Simulation summary

Crystal  Space group  System  Theory  Result
Ru3Co2Rh3  Pmm2  at 5 GPa  r2SCAN  magnetization M 0.55 Bohr magnetons per atom
SiGeSb2Se6  R3, #146  -  rev-vdW-DF2  cell volume per atom 26.6 Å^3/atom
C4N5Te3  P-1, #2  under 4.5 GPa  r2SCAN+D3(BJ)  lattice parameter a 4.006 Å; cell parameter along the b axis 8.852 Å; unit-cell edge length c 9.857 Å; volumetric mass density 4.950 g/cm^3; average nearest-neighbour interatomic distance 1.536 Å; mean distance d_avg of the 2 nearest atoms from the Te site 2.022 Å
La4Ru4AlGa  C2, #5  (100) biaxial strain, ε = -1.2%  r2SCAN  lattice parameter a 10.26 Å; cell parameter along the b axis 5.859 Å; unit-cell edge length c 7.783 Å; volumetric mass density 7.998 g/cm^3; average nearest-neighbour interatomic distance 2.602 Å; shortest center-to-vertex distance in the Ru coordination polyhedron 2.561 Å